With DFT (PBEsol), we obtain for the band of the symmetric Al-C stretch of CH3 bonded to Al (mixed with the rock of CH3 bonded to Al; one mode per cell) at the reacting site after the step O-H* + AlMe3 → O-AlMe2* + CH4 on a-InGaZnO4 with 6.9 surface OH sites per nm² (1.2 nm² cell) (remark: not checked against measurements; one small patch, and a learned potential made the glass; the product may have lower forms; rough, from few k-points) an infrared intensity (per cell, summed over both in-plane directions) of 73 km/mol.

With optB88-vdW//rev-vdW-DF2, we obtain for the reaction Co(CH2CHCH2)(CO)3(g) + 3/8 (CH3)3CNH2(g) → Co(s) + 3/8 CH3C(CH2)NH2(g) + 13/8 CH2CCH2(g) + 3/2 CO2(g) (remark: this method missed its lab check, putting depositions too far uphill) an electronic reaction energy of 1.85 eV, a reaction free energy with each gas at 1 bar (200 °C) of 0.30 eV, a reaction free energy with each gas at 1 bar (300 °C) of 0.01 eV and a reaction free energy with each gas at 1 bar (400 °C) of -0.28 eV.

Calculations on a 4-atom Sn cluster on TiN(111) capped by 1 ML O occupying the N sites of the following layer (unreacted with the surface) with DFT (PBEsol) (remark: the same calculation in r2SCAN+rVV10 missed its lab check; an idealized termination) yield an energy of the heaped or upright form less the flat-lying form of 1.07 eV.

Calculations on a surface O atom (bonded to O and 3 La; 1.5 Å below the adsorbate-free surface's top heavy atom) beside reacted XeF2 (split into Xe (on La) and 2 × F (on La)) on adsorbate-free hexagonal La2O3(0001) (coverage 0.83 per nm²) with r²SCAN ΔSCF on r²SCAN+rVV10 geometries (remark: its lab check passed, but had no case like this; other products may be lower; a little less sure, as it converged slowly) yield a core-level O 1s binding energy (from the vacuum level of the adsorbate-free surface, calibrated to one measured line) of 536.11 eV.